Cs2Sn2Cl5I (Amm2) by r2SCAN -> formation energy -1.57 eV per atom
CsAu3S2 (P-3m1) by MS1 -> formation energy -0.51 eV per atom
Rb3KSe2 (P-4m2) by WC -> formation energy -1.23 eV per atom
Fr2Li2Hg2TeSe3 (C2) by r2SCAN+D3(BJ) (remark: doubtful: it includes the strain energy of another functional's geometry) -> formation energy -1.00 eV per atom
HfZrS4 (P2/m) by PET-MAD-S 1.6+D3(BJ) (machine-learned potential) -> formation energy -1.90 eV per atom
BaAgPSe3 (P21/m) by r2SCAN -> formation energy -0.75 eV per atom
Zr2W2C3 (R-3m) by PET-OMat-S (machine-learned potential) -> formation energy -0.52 eV per atom
LuCu4In (F-43m) by LAK (remark: doubtful: it includes the strain energy of another functional's geometry) -> formation energy -0.25 eV per atom